{"formula": "La2Pd2Ag", "sg": "Cmmm", "case": "-3% (001) biaxial strain", "xc": "r²SCAN", "DOS near EF (about ±0.2 eV) [states/eV per atom]": 0.668, "strain energy Es [meV/atom]": 17.07, "mean biaxial stress (tension positive) [GPa]": -3.709}
{"formula": "Ru3Rh2NiAl2", "sg": "P4/mmm", "xc": "r²SCAN", "DOS near EF (about ±0.2 eV) [states/eV per atom]": 0.822}
{"formula": "Ni2CuSn", "sg": "Fm-3m", "case": "+1% [110] uniaxial strain", "xc": "HSE", "DOS near EF (about ±0.2 eV) [states/eV per atom]": 0.371, "avg. Fermi velocity vF [10⁵ m/s]": 9.065, "strain energy Es [meV/atom]": 0.435, "uniaxial stress (tension positive) [GPa]": 0.620}
{"formula": "Sc2AuAl4Ge2", "sg": "I4/mmm", "xc": "GGA-PBEsol", "DOS near EF (about ±0.2 eV) [states/eV per atom]": 0.391}
{"formula": "V6CSb", "sg": "R-3", "xc": "r2SCAN+SOC", "DOS near EF (about ±0.2 eV) [states/eV per atom]": 0.890}
{"formula": "Co4Pd4Ni", "sg": "I4/mmm", "xc": "mBEEF", "DOS near EF (about ±0.2 eV) [states/eV per atom]": 0.770, "spin polarisation of the electronic states near the Fermi level [%]": -66.67, "largest atomic spin magnetic moment [μ_B]": 2.046}
{"formula": "manganese aluminum (MnAl)", "sg": "P4/mmm", "case": "-0.75% [001] uniaxial strain", "xc": "PBEsol+SOC", "DOS near EF (about ±0.2 eV) [states/eV per atom]": 0.544, "largest atomic spin magnetic moment [μ_B]": 2.257, "largest orbital moment magnitude on any atom [μ_B]": 0.030, "lab value": "unstrained MnAl (τ, P4/mmm): ordered moment 1.94 μB (for Mn)"}
{"formula": "CrNi3", "sg": "Pmmn", "xc": "TM", "DOS near EF (about ±0.2 eV) [states/eV per atom]": 1.064, "spin polarisation of the electronic states near the Fermi level [%]": 25.02, "largest atomic spin magnetic moment [μ_B]": 0.934}
{"formula": "Fe4CoPt3", "sg": "P4/mmm", "case": "in the unit cell of Fe4CoNi3", "xc": "BEEF-vdW", "DOS near EF (about ±0.2 eV) [states/eV per atom]": 1.006, "spin polarisation of the electronic states near the Fermi level [%]": 21.52, "largest atomic spin magnetic moment [μ_B]": 2.462}
{"formula": "tantalum(IV) selenide (TaSe2)", "sg": "P42/mnm", "xc": "r²SCAN", "DOS near EF (about ±0.2 eV) [states/eV per atom]": 0.481}
{"formula": "Cs2KVBr6", "sg": "Fm-3m", "xc": "AM05", "remark": "doubtful: the average over energy may be far from the value at the Fermi level itself, and can even change the other way", "DOS near EF (about ±0.2 eV) [states/eV per atom]": 0.779}
{"formula": "HfReS2Se2", "sg": "P-3m1", "xc": "rVV10", "DOS near EF (about ±0.2 eV) [states/eV per atom]": 0.660, "spin polarisation of the electronic states near the Fermi level [%]": 67.19, "Voigt–Reuss–Hill shear modulus [GPa]": 18.39, "Hill-averaged Young's modulus [GPa]": 47.66, "single-crystal elastic constant C11 [GPa]": 85.77, "single-crystal elastic constant C12 [GPa]": 43.71}
{"formula": "Mo3Cr2", "sg": "P4/mmm", "xc": "GGA-PBEsol", "DOS near EF (about ±0.2 eV) [states/eV per atom]": 0.645}
{"formula": "Ta2NbRu3", "sg": "P4/mmm", "case": "at a pressure of 10 GPa", "xc": "WC", "DOS near EF (about ±0.2 eV) [states/eV per atom]": 0.729}
{"formula": "ZrTaNb6", "sg": "Amm2", "case": "+1.2% [001]/[010] shear strain", "xc": "AM05", "DOS near EF (about ±0.2 eV) [states/eV per atom]": 1.530}
{"formula": "UCo5Si3", "sg": "P4/mmm", "case": "+2.25% (001) biaxial strain", "xc": "r2SCAN-L", "DOS near EF (about ±0.2 eV) [states/eV per atom]": 0.554, "spin polarisation of the electronic states near the Fermi level [%]": 40.93, "largest atomic spin magnetic moment [μ_B]": 1.958}
{"formula": "hafnium silicon telluride (HfSiTe)", "sg": "P4/nmm", "xc": "r²SCAN", "DOS near EF (about ±0.2 eV) [states/eV per atom]": 0.230, "Voigt–Reuss–Hill shear modulus [GPa]": 34.72, "Hill-averaged Young's modulus [GPa]": 82.41, "single-crystal elastic constant C11 [GPa]": 186.8, "single-crystal elastic constant C12 [GPa]": 35.49, "single-crystal elastic constant C13 [GPa]": 14.87}
{"formula": "Ir8Si", "sg": "I4/mmm", "case": "in the unit cell of Ni8Si", "xc": "MN15-L", "DOS near EF (about ±0.2 eV) [states/eV per atom]": 0.718}
{"formula": "W4C3", "sg": "R-3m", "xc": "HSE12+SOC", "DOS near EF (about ±0.2 eV) [states/eV per atom]": 0.349}
{"formula": "TiNbN2", "sg": "P4/mmm", "case": "-1.6% (001) biaxial strain", "xc": "LDA", "DOS near EF (about ±0.2 eV) [states/eV per atom]": 0.460, "avg. Fermi velocity vF [10⁵ m/s]": 7.733, "mean biaxial stress (tension positive) [GPa]": -14.03}
{"formula": "Ba2NiI", "sg": "P21/m", "xc": "OFR2", "DOS near EF (about ±0.2 eV) [states/eV per atom]": 0.891}
{"formula": "VMoPt8", "sg": "P4/m", "xc": "AM05", "DOS near EF (about ±0.2 eV) [states/eV per atom]": 1.118}
{"formula": "Y2Pd5PtSi", "sg": "Cm", "xc": "GGA-PBEsol", "DOS near EF (about ±0.2 eV) [states/eV per atom]": 0.320}
{"formula": "RuVMo2N2", "sg": "Amm2", "xc": "r2SCAN+SOC", "DOS near EF (about ±0.2 eV) [states/eV per atom]": 0.855}